Relaxed structures from a DFT study of interstitial Zn at the Ga core of the Frank partial of vacancy type in GaAs (F-43m)

They can include metastable forms and reference structures, such as a clean host or a free molecule. Learned potentials proposed many of the starting structures, and made any amorphous part.

The defect in the dipole's cell (As308Ga308Zn), relaxed in r2SCAN:
617
Lattice="21.3215 -21.2769 -1.8854 20.0624 21.2769 1.9412 0 0 16.0337" pbc="T T T"
Ga 26.485 -1.206 -0.057
As 23.967 -11.862 0.049
Ga 26.285 -11.028 0.026
As 26.288 -8.569 0.029
Ga 28.533 -7.595 -0.005
As 33.08 -7.521 0.01
Ga 7.86 -6.622 0.044
Ga 35.284 -6.338 0.03
As 28.488 -5.181 -0.004
Ga 24.03 -4.509 0.034
As 7.911 -4.154 0.032
Ga 30.546 -3.894 -0.01
As 35.308 -3.797 -0.006
Ga 10.275 -3.602 -0.031
Ga 3.349 -2.945 0.03
As 24.185 -2.078 0.032
As 3.489 -0.461 0.043
As 19.099 -18.324 0.091
Ga 21.489 -17.566 0.094
As 21.58 -15.103 0.073
Ga 23.938 -14.325 0.06
Ga 16.964 -14.054 0.077
As 17.013 -11.596 0.071
Ga 19.359 -10.919 0.065
Ga 12.428 -10.375 0.078
As 19.391 -8.472 0.063
As 12.445 -7.923 0.09
Ga 21.714 -7.728 0.052
Ga 14.816 -7.37 0.06
As 21.728 -5.284 0.053
As 14.851 -4.941 0.062
Ga 17.199 -4.316 0.069
Ga 37.652 -2.841 0.063
As 17.26 -1.9 0.095
Ga 19.579 -1.167 0.077
Ga 12.702 -0.586 0.097
As 37.692 -0.341 0.052
Ga 14.961 2.115 0.219
Ga 29.971 -1.644 0.628
As 12.605 1.743 0.874
Ga 9.471 7.557 1.784
As 7.353 6.185 1.938
As 14.095 7.642 1.922
As 9.526 10.012 1.875
As 16.31 11.015 1.948
Ga 11.694 11.277 1.897
Ga 27.451 -14.293 2.035
As 27.457 -11.796 2.04
Ga 29.667 -10.656 2.014
As 29.712 -8.203 2.032
Ga 25.158 -7.745 2.04
Ga 31.885 -6.995 2.041
As 25.161 -5.291 2.042
As 31.823 -4.518 2.041
Ga 27.428 -4.378 2.026
As 4.5 -3.823 2.033
Ga 34.078 -3.472 2.05
Ga 6.889 -3.153 2.034
As 27.745 -1.935 2.03
Zn 32.105 -1.582 2.033
Ga 23.056 -1.244 2.048
As 7.166 -0.641 2.023
As 34.054 -0.056 2.04
Ga 4.806 0.328 2.021
As 23.002 1.185 2.045
Ga 31.848 1.328 2.03
Ga 25.308 1.956 2.033
As 4.963 2.827 2.01
Ga 7.372 3.612 2.018
As 32.174 3.722 2.022
Ga 34.58 4.107 2.024
As 25.309 4.366 2.024
As 18.543 4.526 2.044
Ga 27.649 4.951 2.021
Ga 20.83 5.308 2.026
As 34.672 6.584 2.013
As 27.722 7.384 2.006
As 20.847 7.748 1.993
Ga 30.094 7.905 2.008
Ga 23.161 8.487 1.997
Ga 16.339 8.573 1.962
As 30.12 10.357 2
As 23.186 10.932 1.982
Ga 25.523 11.619 1.989
Ga 18.611 11.865 1.964
As 25.558 14.066 1.978
As 18.636 14.323 1.955
Ga 20.975 15.112 1.967
As 21.041 17.572 1.958
As 22.673 -18.397 2.103
Ga 17.944 -17.459 2.098
As 25.11 -15.143 2.067
As 18.067 -14.982 2.082
Ga 20.428 -14.255 2.079
As 20.484 -11.793 2.069
As 13.55 -11.299 2.073
Ga 22.819 -11.025 2.057
Ga 15.904 -10.687 2.076
As 22.848 -8.567 2.054
As 15.928 -8.24 2.076
Ga 18.278 -7.601 2.068
As 8.954 -7.544 2.056
Ga 11.305 -6.943 2.065
As 18.308 -5.167 2.072
As 11.322 -4.461 2.071
Ga 20.624 -4.436 2.06
Ga 13.733 -4.102 2.067
As 20.732 -2.003 2.062
As 13.71 -1.709 2.075
Ga 16.09 -1.071 2.082
Ga 38.94 0.473 2.052
As 16.264 1.319 2.094
Ga 18.531 2.096 2.062
Ga 13.997 5.25 2.127
As 11.572 4.738 2.534
Ga 29.97 -1.641 3.433
As 12.748 1.502 3.387
As 10.848 6.873 3.662
Ga 12.9 8.258 3.906
As 12.893 10.688 3.924
As 15.153 14.226 3.944
As 17.506 17.598 3.949
As 19.957 20.888 3.949
Ga 26.273 -11.028 4.048
As 12.447 -7.913 4.046
Ga 28.509 -7.56 4.041
Ga 3.35 -2.948 4.029
Ga 19.578 -1.161 4.049
As 3.494 -0.465 4
Ga 1.154 0.407 3.996
As 30.551 0.623 4.018
Ga 21.871 2.023 4.049
Ga 15.047 2.11 4.028
As 8.552 2.62 4.046
As 35.621 3.102 4.045
Ga 3.743 3.659 3.996
As 21.92 4.459 4.036
Ga 24.227 5.197 4.044
Ga 17.436 5.344 4.045
As 31.204 7.013 4.033
Ga 33.577 7.521 4.025
As 24.272 7.63 4.002
As 17.441 7.776 3.987
Ga 26.608 8.294 3.99
Ga 19.736 8.589 3.998
As 26.637 10.728 3.988
As 19.748 11.038 3.975
Ga 29.009 11.276 4.003
Ga 15.131 11.746 3.953
Ga 22.073 11.804 3.983
As 22.117 14.262 3.973
Ga 24.469 14.981 3.983
Ga 17.466 15.124 3.957
Ga 19.874 18.411 3.958
As 19.103 -18.331 4.103
Ga 21.49 -17.571 4.108
As 21.578 -15.107 4.086
Ga 23.934 -14.33 4.076
Ga 16.945 -14.08 4.085
As 23.959 -11.865 4.064
As 17.003 -11.617 4.076
Ga 19.351 -10.929 4.073
Ga 12.433 -10.365 4.063
As 26.28 -8.566 4.051
As 19.388 -8.481 4.07
Ga 21.712 -7.734 4.061
As 33.086 -7.536 4.065
Ga 14.814 -7.351 4.086
Ga 7.852 -6.618 4.06
Ga 35.286 -6.342 4.08
As 21.729 -5.289 4.062
As 28.475 -5.156 4.065
As 14.841 -4.916 4.094
Ga 24.032 -4.513 4.056
Ga 17.195 -4.313 4.076
As 7.895 -4.147 4.064
Ga 30.544 -3.886 4.085
As 35.308 -3.8 4.108
Ga 37.652 -2.84 4.057
As 24.185 -2.082 4.06
As 17.259 -1.896 4.063
Ga 26.487 -1.214 4.127
Ga 12.707 -0.781 4.133
As 37.692 -0.34 4.052
Ga 8.242 0.121 4.148
Ga 35.356 0.578 4.085
As 26.406 1.165 4.053
As 19.571 1.27 4.09
As 28.736 4.151 4.05
As 15.175 4.501 4.088
Ga 31.109 4.573 4.075
Ga 10.264 -3.626 4.176
Ga 11.028 3.091 4.251
As 10.348 -1.209 4.815
Ga 28.594 1.866 4.83
Ga 9.557 7.316 5.787
As 9.59 9.86 5.833
As 7.342 6.148 5.902
As 13.997 7.51 5.941
Ga 11.694 11.255 5.941
Ga 27.489 -14.305 6.048
As 27.483 -11.799 6.037
Ga 29.712 -10.671 5.957
As 29.768 -8.193 6.007
Ga 31.889 -6.807 6.042
As 4.464 -3.837 6.042
Ga 22.991 -1.255 6.048
Ga 4.659 0.348 6.031
Ga 31.927 0.913 6.039
As 4.946 2.829 6
As 32.153 3.454 6.033
Ga 7.372 3.604 6.018
Ga 34.522 4.065 6.047
As 25.342 4.347 6.033
Ga 27.665 5.082 6.033
Ga 20.812 5.297 6.041
As 34.648 6.547 6.032
As 27.705 7.48 6.017
As 20.858 7.74 5.998
Ga 30.095 7.929 6.032
Ga 16.251 8.504 5.982
Ga 23.168 8.49 6.003
As 30.125 10.375 6.015
As 23.186 10.932 5.989
As 16.285 10.967 5.964
Ga 25.528 11.601 5.997
Ga 18.591 11.842 5.976
As 25.557 14.054 5.991
As 18.626 14.307 5.964
Ga 20.967 15.103 5.972
As 21.039 17.567 5.963
As 22.686 -18.396 6.115
Ga 17.926 -17.477 6.103
As 25.132 -15.14 6.076
As 18.053 -14.997 6.091
Ga 20.414 -14.265 6.087
As 20.473 -11.803 6.078
As 13.531 -11.293 6.08
Ga 22.807 -11.033 6.069
Ga 15.894 -10.712 6.08
As 22.835 -8.578 6.068
As 15.923 -8.269 6.077
Ga 25.142 -7.755 6.059
Ga 18.269 -7.614 6.075
As 8.967 -7.549 6.063
Ga 11.353 -7.072 6.077
As 25.138 -5.309 6.068
As 18.295 -5.182 6.076
As 11.407 -4.646 6.084
Ga 20.609 -4.449 6.064
Ga 27.387 -4.369 6.097
As 31.886 -4.291 6.062
Ga 13.744 -3.999 6.1
Ga 6.831 -3.152 6.064
Ga 34.04 -2.958 6.069
As 20.673 -2.016 6.06
As 13.855 -1.557 6.139
Ga 16.206 -1.028 6.08
As 6.918 -0.625 6.084
As 34.111 -0.327 6.054
Ga 38.951 0.464 6.059
As 22.948 1.174 6.052
As 16.062 1.372 6.133
Ga 25.23 1.914 6.056
Ga 18.395 2.112 6.077
As 18.513 4.537 6.069
Ga 13.902 5.064 6.074
As 27.678 -1.96 6.165
As 12.108 3.425 6.385
As 10.381 -1.172 7.341
Ga 28.591 1.83 7.301
As 10.703 6.85 7.843
Ga 12.836 8.171 7.944
As 12.885 10.627 7.949
Ga 26.285 -11.032 8.047
Ga 28.54 -7.614 8.033
As 7.911 -4.151 8.049
Ga 10.276 -3.6 7.985
Ga 3.348 -2.945 8.048
Ga 29.522 -1.695 7.964
Ga 8.33 0.217 7.964
Ga 1.153 0.409 8.036
As 30.526 0.503 8.026
As 26.382 1.124 8.049
As 8.581 2.826 8.046
As 35.608 3.056 8.04
Ga 3.764 3.662 8.005
As 28.725 4.134 8.018
As 21.923 4.458 8.039
Ga 31.112 4.499 8.026
Ga 24.226 5.201 8.017
As 31.201 6.96 8.022
Ga 33.56 7.519 8.029
As 24.266 7.632 8.013
As 17.45 7.775 7.983
Ga 26.602 8.293 8.036
Ga 19.742 8.586 7.992
As 26.632 10.725 8.014
As 19.748 11.034 7.981
Ga 29.002 11.276 8.016
Ga 15.116 11.726 7.966
Ga 22.071 11.8 7.99
As 15.155 14.211 7.973
As 22.107 14.256 7.981
Ga 24.455 14.971 7.988
Ga 17.465 15.127 7.965
As 17.5 17.603 7.957
Ga 19.875 18.411 7.966
As 19.985 20.889 7.956
As 19.098 -18.332 8.108
Ga 21.486 -17.569 8.111
As 21.578 -15.107 8.089
Ga 23.935 -14.328 8.077
Ga 16.936 -14.089 8.094
As 23.966 -11.866 8.067
As 16.994 -11.625 8.087
Ga 19.34 -10.939 8.082
Ga 12.422 -10.381 8.094
As 26.291 -8.577 8.053
As 19.373 -8.492 8.08
As 12.44 -7.928 8.106
Ga 21.694 -7.747 8.072
As 33.072 -7.472 8.05
Ga 14.81 -7.376 8.075
Ga 7.859 -6.618 8.06
Ga 35.268 -6.27 8.07
As 21.698 -5.306 8.074
As 28.531 -5.212 8.053
As 14.845 -4.946 8.076
Ga 23.994 -4.531 8.07
Ga 17.191 -4.32 8.081
Ga 30.562 -3.853 8.072
As 35.281 -3.737 8.065
Ga 37.635 -2.843 8.072
As 24.043 -2.101 8.085
As 17.241 -1.904 8.097
Ga 26.312 -1.274 8.067
Ga 19.553 -1.167 8.072
Ga 12.706 -0.587 8.111
As 3.489 -0.461 8.059
As 37.703 -0.346 8.066
Ga 35.35 0.52 8.068
As 19.57 1.263 8.05
Ga 21.867 2.023 8.055
As 15.117 4.516 8.118
Ga 17.392 5.345 8.079
Ga 14.962 2.114 8.233
Ga 10.731 4.347 8.162
As 12.606 1.742 8.889
Ga 9.472 7.563 9.801
As 14.1 7.637 9.947
As 9.531 10.02 9.89
Ga 11.687 11.316 9.93
Ga 29.688 -10.632 10.031
As 29.767 -8.174 10.048
Ga 27.42 -4.362 10.043
As 4.499 -3.822 10.05
As 27.737 -1.937 10.048
As 7.167 -0.64 10.04
Ga 4.806 0.328 10.038
Ga 31.851 0.987 10.047
As 4.964 2.828 10.027
As 32.144 3.478 10.039
Ga 7.372 3.613 10.035
Ga 34.526 4.041 10.041
As 25.295 4.369 10.04
Ga 27.637 4.946 10.037
Ga 20.829 5.307 10.043
As 7.355 6.188 9.955
As 34.641 6.53 10.03
As 27.717 7.38 10.022
As 20.845 7.748 10.01
Ga 30.093 7.886 10.025
Ga 23.157 8.49 10.014
Ga 16.343 8.571 9.984
As 30.116 10.344 10.016
As 23.184 10.934 9.999
As 16.314 11.012 9.975
Ga 25.521 11.622 10.006
Ga 18.613 11.867 9.983
As 25.557 14.069 9.995
As 18.636 14.325 9.974
Ga 20.974 15.112 9.984
As 21.039 17.572 9.976
As 22.674 -18.397 10.119
Ga 17.928 -17.478 10.11
As 25.113 -15.14 10.083
As 18.056 -14.999 10.097
Ga 20.418 -14.266 10.094
Ga 27.455 -14.285 10.051
As 20.476 -11.803 10.085
As 27.471 -11.786 10.056
As 13.539 -11.315 10.086
Ga 22.812 -11.034 10.073
Ga 15.892 -10.702 10.09
As 22.84 -8.577 10.07
As 15.916 -8.253 10.091
Ga 25.15 -7.751 10.057
Ga 18.263 -7.614 10.084
As 8.953 -7.542 10.07
Ga 11.304 -6.943 10.081
Ga 31.896 -6.795 10.057
As 25.157 -5.303 10.059
As 18.285 -5.18 10.088
As 11.322 -4.461 10.087
Ga 20.596 -4.447 10.077
As 31.903 -4.29 10.056
Ga 13.732 -4.103 10.083
Ga 6.889 -3.151 10.052
Ga 34.051 -2.94 10.064
As 20.641 -2.012 10.079
As 13.71 -1.71 10.092
Ga 22.928 -1.236 10.065
Ga 16.09 -1.074 10.098
As 34.055 -0.306 10.058
Ga 38.945 0.465 10.069
As 22.982 1.191 10.062
As 16.262 1.316 10.109
Ga 25.297 1.96 10.05
Ga 18.529 2.093 10.079
As 18.543 4.523 10.06
Ga 14 5.246 10.148
As 11.573 4.74 10.553
As 12.749 1.502 11.403
As 10.848 6.878 11.678
Ga 12.899 8.266 11.923
As 12.893 10.698 11.94
Ga 28.517 -7.581 12.036
As 28.518 -5.189 12.04
Ga 30.561 -3.851 12.036
Ga 3.348 -2.948 12.046
As 24.045 -2.102 12.041
Ga 26.317 -1.28 12.04
As 3.494 -0.465 12.018
Ga 1.155 0.407 12.013
Ga 35.349 0.522 12.047
As 26.382 1.119 12.049
Ga 15.049 2.103 12.047
As 35.608 3.059 12.049
Ga 3.744 3.661 12.013
Ga 31.111 4.496 12.048
As 31.2 6.957 12.031
Ga 33.563 7.503 12.032
As 24.268 7.634 12.018
As 17.446 7.771 12.005
Ga 26.604 8.296 12.003
Ga 19.738 8.588 12.016
As 26.636 10.729 12.003
As 19.75 11.038 11.993
Ga 29.007 11.278 12.012
Ga 15.129 11.764 11.97
Ga 22.074 11.805 12.001
As 15.147 14.245 11.961
As 22.117 14.262 11.99
Ga 24.469 14.982 12.001
Ga 17.462 15.133 11.974
As 17.497 17.604 11.966
Ga 19.866 18.408 11.975
As 19.962 20.886 11.966
As 19.102 -18.331 12.118
Ga 21.49 -17.571 12.123
As 21.577 -15.108 12.101
Ga 23.933 -14.331 12.09
Ga 16.943 -14.084 12.097
As 23.959 -11.868 12.079
As 16.999 -11.622 12.091
Ga 26.273 -11.032 12.06
Ga 19.345 -10.936 12.088
Ga 12.432 -10.367 12.074
As 26.283 -8.574 12.06
As 19.377 -8.489 12.086
As 12.445 -7.915 12.061
Ga 21.699 -7.746 12.074
As 33.077 -7.486 12.058
Ga 14.811 -7.353 12.102
Ga 7.853 -6.617 12.076
Ga 35.27 -6.272 12.073
As 21.703 -5.306 12.074
As 14.836 -4.918 12.112
Ga 23.999 -4.531 12.054
Ga 17.189 -4.316 12.096
As 7.896 -4.146 12.08
As 35.281 -3.738 12.068
Ga 37.634 -2.842 12.08
As 17.241 -1.899 12.092
Ga 29.522 -1.693 12.134
Ga 19.553 -1.16 12.087
As 37.701 -0.344 12.071
As 30.527 0.503 12.069
As 19.564 1.27 12.112
Ga 21.863 2.026 12.068
As 8.552 2.621 12.062
As 28.725 4.127 12.056
As 15.179 4.494 12.106
As 21.915 4.461 12.056
Ga 24.221 5.203 12.059
Ga 17.439 5.339 12.064
Ga 10.265 -3.626 12.194
Ga 12.711 -0.781 12.153
Ga 8.243 0.122 12.165
Ga 11.028 3.091 12.268
As 10.351 -1.209 12.834
Ga 28.59 1.828 12.79
Ga 9.558 7.322 13.803
As 27.685 -1.957 13.946
As 7.343 6.151 13.918
As 9.596 9.868 13.85
Ga 11.687 11.294 13.941
Ga 29.713 -10.672 13.974
As 29.768 -8.194 14.018
Ga 27.389 -4.367 14.013
As 31.887 -4.293 14.045
Ga 4.659 0.349 14.048
Ga 25.23 1.914 14.04
As 4.947 2.83 14.017
As 32.152 3.453 14.046
Ga 7.372 3.606 14.034
Ga 34.521 4.063 14.04
As 25.342 4.348 14.042
Ga 27.665 5.082 14.035
As 34.646 6.545 14.038
As 14 7.506 13.95
As 27.704 7.48 14.025
As 20.859 7.74 14.017
Ga 30.094 7.928 14.017
Ga 16.253 8.502 13.995
Ga 23.169 8.49 14.022
As 30.124 10.374 14.018
As 23.187 10.932 14.008
As 16.288 10.966 13.972
Ga 25.528 11.601 14.014
Ga 18.592 11.844 13.992
As 25.557 14.054 14.008
As 18.626 14.31 13.979
Ga 20.967 15.104 13.989
As 21.037 17.567 13.98
As 22.685 -18.395 14.132
Ga 17.941 -17.459 14.115
As 25.131 -15.139 14.092
As 18.062 -14.982 14.106
Ga 20.422 -14.258 14.102
Ga 27.489 -14.305 14.064
As 20.477 -11.796 14.094
As 27.483 -11.799 14.052
As 13.538 -11.28 14.094
Ga 22.811 -11.029 14.083
Ga 15.901 -10.702 14.095
As 22.837 -8.574 14.079
As 15.927 -8.261 14.093
Ga 25.144 -7.752 14.062
As 8.968 -7.551 14.078
Ga 18.273 -7.61 14.092
Ga 11.354 -7.073 14.094
Ga 31.89 -6.808 14.051
As 25.14 -5.307 14.057
As 18.297 -5.178 14.096
As 11.407 -4.647 14.101
Ga 20.611 -4.446 14.084
Ga 13.744 -3.999 14.12
As 4.464 -3.838 14.059
Ga 6.831 -3.154 14.081
Ga 34.04 -2.958 14.058
As 20.674 -2.014 14.093
Ga 22.992 -1.254 14.079
Ga 16.207 -1.03 14.114
As 6.918 -0.625 14.101
As 34.11 -0.327 14.061
Ga 38.951 0.464 14.077
Ga 31.927 0.912 14.059
As 22.949 1.175 14.068
Ga 18.395 2.11 14.101
As 18.514 4.536 14.09
Ga 13.903 5.06 14.089
Ga 20.813 5.297 14.062
As 13.855 -1.556 14.164
As 16.063 1.371 14.155
As 12.108 3.422 14.401
Ga 28.594 1.868 15.261
As 10.379 -1.174 15.36
As 10.703 6.849 15.858
Ga 12.835 8.171 15.946
As 12.885 10.628 15.939
As 15.155 14.212 15.948
Ga 8.329 0.216 15.98
Ga 35.356 0.576 16.03
As 26.407 1.171 16.045
As 35.62 3.099 16.044
Ga 3.764 3.662 16.022
As 28.735 4.157 16.023
Ga 31.11 4.574 15.999
Ga 24.232 5.196 16.032
As 31.203 7.014 16.02
Ga 33.573 7.535 16.036
As 24.27 7.629 16.031
As 17.45 7.777 15.998
Ga 26.607 8.291 16.049
Ga 19.742 8.586 16.01
As 26.634 10.724 16.029
As 19.748 11.035 15.998
Ga 29.004 11.273 16.026
Ga 15.116 11.727 15.966
Ga 22.072 11.8 16.008
As 22.107 14.256 15.998
Ga 24.456 14.971 16.005
Ga 17.465 15.128 15.981
As 17.5 17.604 15.973
Ga 19.874 18.411 15.982
As 19.985 20.889 15.975
Ga 1.153 0.41 16.052
As 30.548 0.622 16.078
As 19.578 1.263 16.073
Ga 21.876 2.021 16.074
As 8.58 2.826 16.062
As 15.116 4.517 16.134
As 21.928 4.456 16.059
Ga 17.392 5.347 16.097
Ga 10.73 4.346 16.176
